DFT results

Sr2LuFeO6 (No. 225), -1% equibiaxial strain in (001) by DFT (PBEsol) (remark: not the ground state) → largest local spin magnetic moment μ_spin 2.325 μ_B, E_strain 3.007 meV atom⁻¹, half-trace of the in-plane stress tensor (compression negative) -3.613 GPa
Ca2FeTaO6 (No. 123) by DFT (r2SCAN) (remark: doubtful: the k-mesh, or the interpolation on it, may be too coarse) → largest local spin magnetic moment μ_spin 3.999 μ_B
C6H16CoN10O8 (P-1), +2.4% biaxial strain in the (001) plane by r2SCAN+rVV10 → largest local spin magnetic moment μ_spin 2.680 μ_B
CoIn2TiO6 (No. 146), +1.5% equibiaxial strain in (0001) by DFT (r2SCAN) → largest local spin magnetic moment μ_spin 2.588 μ_B
K3NiO2 (No. 136) by mBEEF → largest local spin magnetic moment μ_spin 0.859 μ_B
MnTi2Se4 (No. 12), magnetic configuration: parallel by LDA (VWN) → largest local spin magnetic moment μ_spin 3.413 μ_B
FeRhF5 (No. 15) by PBE+U → largest local spin magnetic moment μ_spin 3.780 μ_B
Hf2MnTe4 (No. 12) by hybrid DFT (HSE06) → largest local spin magnetic moment μ_spin 4.334 μ_B
VInSbF6 (No. 143), magnetic configuration: parallel by DFT-LDA → largest local spin magnetic moment μ_spin 2.281 μ_B
BiVCl6 (R-3) by BEEF-vdW → largest local spin magnetic moment μ_spin 1.859 μ_B
NaPuCO5 (No. 194), +2.4% equibiaxial strain in (11-20) by PBE0 → largest local spin magnetic moment μ_spin 2.433 μ_B
Fr2Ni2Br3Cl3 (R-3m) by DFT (r2SCAN) → largest local spin magnetic moment μ_spin 1.664 μ_B
LaCoO3 (Imma) by r2SCAN-L → largest local spin magnetic moment μ_spin 0.099 μ_B
H4MnAs3NS6 (No. 146), +1.5% equibiaxial strain in (0001) by hybrid DFT (HSE06) → largest local spin magnetic moment μ_spin 4.564 μ_B, E_strain 1.533 meV atom⁻¹, half-trace of the in-plane stress tensor (compression negative) 0.840 GPa
MnPtSeS3 (No. 8) by r2SCAN+rVV10 → largest local spin magnetic moment μ_spin 3.230 μ_B
Hf2TiTaO8 (No. 12) by vdW-DF2 → largest local spin magnetic moment μ_spin 0.838 μ_B